{"compound": "R-niobia", "system": "+1% uniaxial deformation along [010]", "method": "DFT (PBEsol)", "energy relative to the unstrained cell [meV/atom]": 0.906, "uniaxial stress, positive in tension [GPa]": 2.150}
{"compound": "ScInN2", "space_group": "P3m1", "system": "-3% uniaxial deformation along [1-100]", "method": "AM05", "energy relative to the unstrained cell [meV/atom]": 5.797, "uniaxial stress, positive in tension [GPa]": -3.992}
{"compound": "CaSnS2", "space_group": "P4/mmm", "system": "(001) in-plane biaxial strain of -1.5%", "method": "r2SCAN+rVV10", "energy relative to the unstrained cell [meV/atom]": 5.618, "mean in-plane stress, positive in tension [GPa]": -2.651}
{"compound": "rhombohedral BaTiO3", "space_group": "R3m", "system": "+0.8% biaxial strain in the (11-20) plane", "method": "DFT-LDA", "energy relative to the unstrained cell [meV/atom]": 1.405, "mean in-plane stress, positive in tension [GPa]": 2.364}
{"compound": "ferroelectric lithium metatantalate", "space_group": "R3c", "system": "+3% uniaxial deformation along [0001]", "method": "PET-OMat-S (machine-learned potential)", "energy relative to the unstrained cell [meV/atom]": 6.635, "uniaxial stress, positive in tension [GPa]": 6.459}
{"compound": "Cs2KZrOH5", "space_group": "I4mm", "system": "-1% uniaxial deformation along [100]", "method": "r2SCAN meta-GGA", "energy relative to the unstrained cell [meV/atom]": 0.203, "uniaxial stress, positive in tension [GPa]": -0.318}
{"compound": "stibnite antimony(III) sulfide", "system": "(001) biaxial strain, ε_∥ = +4.5%, ε_⊥ = 0", "method": "PET-OMat-S+D3(BJ) (machine-learned potential)", "energy relative to the unstrained cell [meV/atom]": 21.14, "mean in-plane stress, positive in tension [GPa]": 2.879}
{"compound": "ScAl4N5", "space_group": "I-4m2", "system": "-2.25% uniaxial strain along [100], other dimensions held", "method": "r2SCAN meta-GGA", "energy relative to the unstrained cell [meV/atom]": 7.288, "uniaxial stress, positive in tension [GPa]": -9.095}
{"compound": "TeP2O6F2", "space_group": "P-3", "system": "+0.5% biaxial strain in the (0001) plane", "method": "rVV10", "energy relative to the unstrained cell [meV/atom]": 0.106, "mean in-plane stress, positive in tension [GPa]": 0.231}
{"compound": "Cd5HgSe4Te2", "space_group": "P3m1", "system": "+1.5% uniaxial strain along [11-20]", "method": "DFT (PBEsol)", "energy relative to the unstrained cell [meV/atom]": 0.689, "uniaxial stress, positive in tension [GPa]": 0.531}
{"compound": "Al2NP", "space_group": "Pmn2_1", "system": "(001) biaxial strain, ε_∥ = +3%, ε_⊥ = 0", "method": "rMS-RPBEl", "energy relative to the unstrained cell [meV/atom]": 24.65, "mean in-plane stress, positive in tension [GPa]": 8.412}
{"compound": "Ba2MgF6", "space_group": "I4/mmm", "system": "(001) in-plane biaxial strain of +1.5%", "method": "PET-MAD-S 1.6+D3(BJ) (machine-learned potential)", "energy relative to the unstrained cell [meV/atom]": 2.659, "mean in-plane stress, positive in tension [GPa]": 1.868}
{"compound": "TiSi2-type RuAl2", "system": "(100) in-plane biaxial strain of +1%", "method": "r2SCAN meta-GGA", "energy relative to the unstrained cell [meV/atom]": 3.456, "mean in-plane stress, positive in tension [GPa]": 3.953}
{"compound": "NbRu2Al", "space_group": "Fm-3m", "system": "+1% uniaxial deformation along [111]", "method": "SevenNet-0 (machine-learned potential)", "energy relative to the unstrained cell [meV/atom]": 0.031, "uniaxial stress, positive in tension [GPa]": 0.302}
{"compound": "V2MoO8", "space_group": "Cmm2", "system": "(001) in-plane biaxial strain of -2%", "method": "DFT-LDA", "remark": "doubtful: it relaxed to a cell whose proportions differ from the given one's by over 8%", "energy relative to the unstrained cell [meV/atom]": 12.63, "mean in-plane stress, positive in tension [GPa]": -8.017}
{"compound": "Nb8Ag", "space_group": "I4/mmm", "system": "(001) biaxial strain, ε_∥ = +1%, ε_⊥ = 0", "method": "PET-OMat-S (machine-learned potential)", "energy relative to the unstrained cell [meV/atom]": 3.888, "mean in-plane stress, positive in tension [GPa]": 3.325}